Computed values

1. hexagonal CsVCl<sub>3</sub>(11-20) slab [P6<sub>3</sub>/mmc], 10.8 Å film: HISS (remark: not the ground state) theoretical band gap 3.80 eV
2. LiYB4H16 [P-42m], neutral B vacancy, 44-atom cell: GW (G₀W₀@r2SCAN) theoretical widest gap near the Fermi level 4.837 eV, theoretical gap between filled and empty levels 2.992 eV